Computed values

Formula, Symmetry, Functional, Result
TlCaZrF7, Cmcm, r2SCAN, average Bader volume of Tl 31.4 Å³; average Bader volume of Ca 11.3 Å³; average Bader volume of Zr 9.5 Å³; average Bader volume of F 15.6 Å³
YbAc2Mg, Fm-3m, r2SCAN, average Bader volume of Yb 35.8 Å³; average Bader volume of Ac 40.9 Å³; average Bader volume of Mg 31.4 Å³
BaCo6As4, I4/mmm, r2SCAN, average Bader volume of Ba 25.0 Å³; average Bader volume of Co 12.0 Å³; average Bader volume of As 18.5 Å³
NbNi7Pt4, P-1, r2SCAN, average Bader volume of Nb 11.6 Å³; average Bader volume of Ni 10.7 Å³; average Bader volume of Pt 16.8 Å³
C13H9CoN5O5, C2/c, r²SCAN+rVV10, average Bader volume of Co 9.3 Å³; average Bader volume of C 9.4 Å³; average Bader volume of O 14.4 Å³; average Bader volume of N 10.5 Å³; average Bader volume of H 5.6 Å³
VRh3Ge2, Imma, r2SCAN, average Bader volume of V 10.2 Å³; average Bader volume of Rh 16.0 Å³; average Bader volume of Ge 12.7 Å³
La2CrB10, Pbam, r2SCAN, average Bader volume of La 19.1 Å³; average Bader volume of Cr 10.8 Å³; average Bader volume of B 9.2 Å³
MgO, P4_2/mnm, r2SCAN, average Bader volume of Mg 5.1 Å³; average Bader volume of O 19.6 Å³
Zr6PtSi2, P-62m, r2SCAN, average Bader volume of Zr 17.0 Å³; average Bader volume of Pt 27.4 Å³; average Bader volume of Si 25.7 Å³
BaZnF4, Cmc2_1, r2SCAN, average Bader volume of Ba 23.4 Å³; average Bader volume of Zn 8.6 Å³; average Bader volume of F 14.2 Å³
KY(SeO4)2, C2/m, r2SCAN, average Bader volume of K 21.2 Å³; average Bader volume of Y 12.7 Å³; average Bader volume of Se 8.5 Å³; average Bader volume of O 18.5 Å³
τ-boride Tm2Ni21B6, -, r2SCAN, average Bader volume of Tm 12.6 Å³; average Bader volume of Ni 10.7 Å³; average Bader volume of B 7.3 Å³
BeMnPaO5, C2/c, r²SCAN+U, average Bader volume of Be 1.4 Å³; average Bader volume of Mn 8.8 Å³; average Bader volume of Pa 15.2 Å³; average Bader volume of O 12.6 Å³
HgC4N2H4Cl2, C2/m, r²SCAN+rVV10, average Bader volume of Hg 19.2 Å³; average Bader volume of C 9.6 Å³; average Bader volume of N 13.5 Å³; average Bader volume of H 5.6 Å³; average Bader volume of Cl 30.1 Å³
Ca2Sb2O5, Pnma, r2SCAN, average Bader volume of Ca 12.4 Å³; average Bader volume of Sb 20.7 Å³; average Bader volume of O 16.2 Å³
Fe2RhI8, Cm, r²SCAN+U+rVV10, average Bader volume of Fe 14.8 Å³; average Bader volume of Rh 16.6 Å³; average Bader volume of I 44.1 Å³
Ag2AlF5, Cmcm, r2SCAN, average Bader volume of Ag 21.3 Å³; average Bader volume of Al 3.0 Å³; average Bader volume of F 13.6 Å³
K3WCl2F6, P-3m1, r²SCAN+U, average Bader volume of K 21.3 Å³; average Bader volume of W 9.5 Å³; average Bader volume of Cl 36.3 Å³; average Bader volume of F 15.7 Å³
GdAg2InO4, P-3m1, r2SCAN, average Bader volume of Ag 23.1 Å³; average Bader volume of Gd 14.2 Å³; average Bader volume of In 12.7 Å³; average Bader volume of O 13.8 Å³
FrBi5S8, C2/m, r²SCAN+rVV10, average Bader volume of Fr 43.9 Å³; average Bader volume of Bi 22.0 Å³; average Bader volume of S 31.2 Å³
La8Ag, I4/mmm, r2SCAN, average Bader volume of La 33.9 Å³; average Bader volume of Ag 34.9 Å³
KYNb6Br18, R3, r²SCAN+rVV10, average Bader volume of K 23.4 Å³; average Bader volume of Y 14.9 Å³; average Bader volume of Nb 14.7 Å³; average Bader volume of Br 32.6 Å³
Mg6MnCrO8, P4/mmm, r²SCAN+U, average Bader volume of Mg 4.6 Å³; average Bader volume of Mn 8.9 Å³; average Bader volume of Cr 9.1 Å³; average Bader volume of O 13.8 Å³
CuCo2Cr6Se12, C2/m, r2SCAN, average Bader volume of Cu 11.9 Å³; average Bader volume of Co 11.4 Å³; average Bader volume of Cr 10.5 Å³; average Bader volume of Se 25.3 Å³